First-principles data

compound	symmetry	method	surface energy per unit area [J m-2]
Zr$_5$Pb$_3$Si (11$\bar{2}$0) surface	#193	r²SCAN	1.41